DFT results

## gaseous Ti(NMe2)2⁻, doublet, anion of: bis(dimethylamido)titanium
ωB97X-D3(BJ) results
Ti-N distance (center to ligand): 1.960 Å
N-Ti-N angle: 128 degrees

## a-InGaZnO4 (cooling rate 270 K/ps), Ga atom (bonded to 4 O at 1.81 to 1.87 Å), defect-free, quenched sample 1
HSE06 on r²SCAN geometries results
remark: such values missed their lab check; a learned potential made the glass
quadrupole coupling C_Q of ⁷¹Ga: -8.3 MHz

## Co (0001), bare, reaction [C6H17N2Si]* + Ru(EtCp)2 → EtCp* + [C6H17N2Si]Ru(EtCp)* (Ru(EtCp)2 = bis(ethylcyclopentadienyl)ruthenium) at a full inhibitor layer of bis(dimethylamino)dimethylsilane (bound by SiMe2(NMe2)2 → SiC6H17N2* + ½ H2; 0.7 per nm²), 1.47 nm² cell, gas at 10 Pa
transition-state theory on rev-vdW-DF2//r²SCAN+rVV10 results
remark: not checked against measurements; from a constrained structure, not a true saddle; the product can fall back, so it assumes a further step that takes 1 s; with estimated vibrations
log10 of the net rate per site in s⁻¹, ignoring competing reactions (150 °C): -17.4
log10 of the net rate per site in s⁻¹, ignoring competing reactions (250 °C): -14.6
log10 of the net rate per site in s⁻¹, ignoring competing reactions (350 °C): -14.0

## the reaction HCO* → CO* + H* on Co/Si-terminated CoSi2(110)
r²SCAN+rVV10//rev-vdW-DF2 results
remark: the same calculation in rev-vdW-DF2 missed its lab check; the saddle is mainly another motion than the bond's breaking
activation barrier from the adsorbed reactant: 0.77 eV

## β-Si3N4(0001) (6.0 NH2/nm², 6.0 NH/nm²), intact adsorbed ZnEt2, coverage 0.67 per nm²
r²SCAN on r²SCAN+rVV10 geometries results
shift of the vacuum level by the adsorbate (relative to the adsorbate-free surface): 0.71 eV

## bare Cu2O(111), ordered monolayer of the phosphonic acid C4H11O3P (R-PO(OH)2 → RPO3H* + H*, R = butyl, H* on a surface anion)
r²SCAN+rVV10 on rev-vdW-DF2 geometries results
remark: this kind of calculation missed its lab check; a non-stoichiometric surface may be more stable; at one density or more, not every molecule is bonded to the surface; at one density or more, protons moved, so the layer isn't quite the equation's product; at one density or more, includes a rearrangement of the surface
packing density with the lowest energy per molecule (out of 3.23 and 4.84): 3.23 molecules/nm²

## bare (111)-oriented iridium surface, Cl atom (bonded to Zr, and to Ir of the surface; one of 3 alike) of intact adsorbed ZrCl4, coverage 0.98 per nm²
r²SCAN on r²SCAN+rVV10 geometries results
Bader charge of Cl (ground state): -0.53 e
Bader charge of Cl (with the core hole, counting its charge): -0.01 e
adsorbate's gain of Bader electrons with the core hole (which overstates the charge transfer): 0.60
range of the initial-state Cl 2p3/2 shifts over the like atoms (highest less lowest): 0.17 eV

## HfO2:Ce (Pca2₁, Ce on 6.25% of cation sites), (111) film at -2% biaxial strain, one quasi-random Hf30Ce2O64 cell
GGA-PBEsol results
remark: not checked against measurements
mean static permittivity (at fixed strain): 22.6
static permittivity normal to the film (at fixed strain): 24.1
mean optical permittivity: 5.33
static permittivity along the long axis a (at fixed strain): 20.0
static permittivity along b (at fixed strain): 24.4
static permittivity along the polar axis c (at fixed strain): 23.3

## Os (P63/mmc, No. 194), unsupported nanowire of diameter 0.48 nm with its axis along [10-10], made, 6 atoms per repeat
r²SCAN results
remark: magnetic here, unlike the bulk, perhaps spuriously
largest atomic magnetic moment: 1.07 μB
lowest atomic magnetic moment (negative if opposed to the largest): 0.30 μB
net sum of the atomic magnetic moments (per 6-atom cell): 4.88 μB

## gaseous RuF(NH2)⁻, anion of: amidofluororuthenium
ωB97M-V//ωB97X-D3(BJ) results
ground-state spin multiplicity: 4

## Si-I, Zn_{Si}–Ge_{Si}, charge +1, spin 3/2, about C3v symmetry, nucleus: Si with 4 Si at 2.35 to 2.36 Å, 3.82 Å from the atom with the most spin, mean of 3 alike
r²SCAN on HSE06 geometries results
remark: the ground state is unsure; probably depends on the cell's size; sensitive to the k-mesh; the isotropic part lacks core polarization
isotropic ²⁹Si hyperfine coupling a: -1.93 MHz
axial ²⁹Si hyperfine coupling b (A∥ = a + 2b): -1.22 MHz

## Si-centred dangling bond with C₃ back-bonds near the nitrogen-incorporated SiO2/4H-SiC polar-face interfaces, 0.7 Å into the 4H-SiC from interface 1, the Si face, (0001), of 4H-SiC against nitrided SiO2, total charge 0, reaction: Si-H + H2O → Si-OH + H2
r²SCAN + transition-state theory with a kT/h prefactor results
remark: one path at one site in one model; not checked against measurements
log10 of the zero-point-corrected forward rate per second (at 125 °C): -4.3
log10 of the zero-point-corrected forward rate per second (at 400 °C): 3.0
log10 of the zero-point-corrected reverse rate per second (at 125 °C): -23.2
log10 of the zero-point-corrected reverse rate per second (at 400 °C): -8.2

## monoclinic HfO2 (P21/c, No. 14), Te_{O} defect, on the O site with 3 Hf neighbours at a mean 2.08 Å, net spin 0 μB at charge 0 and 1 μB at charge -1
DD-r²SCAN results
remark: such values missed their lab check
vertical photoionization energy (electron release from charge -1): 1.73 eV

## CH3C(O)CHCCH2 adsorbed on Si-terminated PtSi(011) (axes b < a < c)
rev-vdW-DF2 results
remark: this method missed its lab check on binding energies
harmonic free energy of adsorption at 10 Pa (200 °C): -1.71 eV
harmonic free energy of adsorption at 10 Pa (300 °C): -1.39 eV
harmonic free energy of adsorption at 10 Pa (400 °C): -1.07 eV

## wurtzite-structure GaN containing 16.7 at.% zinc and 16.7 at.% hafnium relative to total cations, stress-free, one quasi-random Ga32Zn8Hf8N48 cell
GGA-PBEsol results
remark: not checked against measurements
longitudinal sound speed along c at open circuit: 6.31 km/s

## Zr2Al3 (Fdd2), r2SCAN structure, axes c < a < b
HSE06 + Boltzmann transport with a constant mean free path results
remark: not checked against measurements
transverse orbital magnetoresistance Δρ/ρ (averaged over three axes, with field times mean free path at 100 T nm): 1.4 %
transverse orbital magnetoresistance Δρ/ρ (averaged over three axes, with field times mean free path at 1000 T nm): 42 %
longitudinal orbital magnetoresistance Δρ/ρ (averaged over three axes, with field times mean free path at 100 T nm): 0.48 %
longitudinal orbital magnetoresistance Δρ/ρ (averaged over three axes, with field times mean free path at 1000 T nm): 15 %

## pair of neutral Pd and Ba atoms in vacuum, lowest electronic state found, head-on collision, by centre-of-mass energy
scalar-relativistic MP2 results
remark: not checked against measurements; less sure, as one determinant describes the pair poorly
distance of closest approach (at 1000 eV): 0.725 Å

## BPSG (Si28B6P4O75 model, Si:B:P = 14:3:2), reaction P-O + HF → P-F + H-O of one molecule with one P-O bond, at one 1.57 Å bond picked as typical, with the attacked P bonded to 4 O, and the leaving O to 1 P and 1 Si at an angle of 134° to the bond
PBE0-D3(BJ) on r²SCAN+rVV10 geometries results
remark: the glass is a bond-switching model
computed gap of the cell at Γ (before the molecule comes): 7.81 eV
computed gap of the cell at Γ (with the molecule beside it, before it reacts): 7.78 eV
computed gap of the cell at Γ (in the product): 7.76 eV

## gas-phase dissociation GaEt2Cl⁻ → GaEtCl + C2H5⁻
ωB97M-V//ωB97X-D3(BJ) results
remark: not checked against measurements
dissociation energy at 0 K: 3.65 eV

## wurtzite GaN (P63mc), interstitial Na, with the pure elements as reservoirs
rev-vdW-DF2 with HSE06 band edges results
remark: a lower state may be missing; not checked against measurements
formation energy with Fermi level in mid gap: 3.02 eV
most stable charge with Fermi level in mid gap: 1 e

## near-interface oxygen vacancy in a-Al2O3/a-InGa3Zn2O8, 3.1 Å into the amorphous Al2O3 from interface 2, at a site bonded to 3 Al
r²SCAN results
remark: one site in one model; shallow levels aren't counted; a lower structure may be missing
stable charge across the gap of amorphous InGa3Zn2O8: 2 e

## the gas-phase dissociation GaFI2⁺ → GaI2⁺ + F
ωB97M-V//ωB97X-D3(BJ) results
remark: not checked against measurements
dissociation energy at 0 K: 2.55 eV

## CH3N(ads) → CH3(ads) + N(ads) on the Ru(0001) surface
harmonic transition-state theory on rev-vdW-DF2 results
remark: this method missed its lab check on barriers
log10 of the forward rate constant in s⁻¹ (200 °C): -1.6
log10 of the forward rate constant in s⁻¹ (300 °C): 1.0
log10 of the forward rate constant in s⁻¹ (400 °C): 2.9
log10 of the backward rate constant in s⁻¹ (300 °C, per site at unit coverages): -2.0

## aqueous cleavage of the Al-N bond of Al(OH)2(H2O)-NHAl(OH)2(H2O) (a cluster model of AlN) by NH2OH (by its O), 3 further explicit waters, etchant at 1 mol/L, a path on which the metal first binds the new group
PBE0-D3(BJ)/SMD//B3LYP-D4 results
remark: this method missed its lab check; includes the metal's uptake of water; the metal may hold too few waters; forms with a further bridge, which can be much lower, were left out
Gibbs energy of the reactant complex relative to the separated reactants (25 °C): -25.7 kJ/mol
Gibbs energy of the first transition state relative to the separated reactants (Al-O forms and H transfer, 25 °C): 21.0 kJ/mol
Gibbs energy of the intermediate relative to the separated reactants (with the bond whole and a new group other than water on the metal, 25 °C): -10.7 kJ/mol
Gibbs energy of the second transition state relative to the separated reactants (Al-N breaks, 25 °C): 36.1 kJ/mol
Gibbs energy of the product complex relative to the separated reactants (25 °C): -56.1 kJ/mol